When TiNiCuAl in F-43m (-1% biaxial strain in the (001) plane) is calculated with r2SCAN+rVV10, the density of states within about 0.2 eV of the Fermi level is 0.475 states/eV per atom, the mean Fermi velocity is 3.274 10⁵ m/s, the energy relative to the unstrained cell is 1.400 meV/atom and the mean in-plane stress, positive in tension is -1.709 GPa. We ran GGA-PBEsol on B₂NAs in Pmn2₁ (with the lattice vectors of B₂NP) and found that its density of states within about 0.2 eV of the Fermi level is 0.079 states/eV per atom. When YAl₂ in I4/mmm (with the lattice vectors of Mg₂Y) is calculated with OFR2, the density of states within about 0.2 eV of the Fermi level is 0.884 states/eV per atom and the mean Fermi velocity is 5.122 10⁵ m/s. We ran MGGAC on CrPbF₆ in R-3 (with the lattice vectors of PbMoF₆) and found that its density of states within about 0.2 eV of the Fermi level is 0.972 states/eV per atom, its spin polarisation near the Fermi level is 100 % and its largest spin moment on one atom is 2.047 μB. We ran HSE on AgZr₅ in P4/mmm and found that its density of states within about 0.2 eV of the Fermi level is 0.842 states/eV per atom. We ran LDA on Al₃Pd₂Y in P6/mmm and found that its density of states within about 0.2 eV of the Fermi level is 0.394 states/eV per atom. When CoFe₇N₂ in I4/mmm is calculated with rev-vdW-DF2, the density of states within about 0.2 eV of the Fermi level is 1.205 states/eV per atom, the spin polarisation near the Fermi level is -37.09 % and the largest spin moment on one atom is 2.938 μB. We ran GGA-PBEsol on Mg₂Sr₂SiGe in P4mm (uniaxial strain ∥ [110]: -0.75%) and found that its density of states within about 0.2 eV of the Fermi level is 0.110 states/eV per atom, its energy relative to the unstrained cell is 0.378 meV/atom and its uniaxial stress, positive in tension is -0.622 GPa.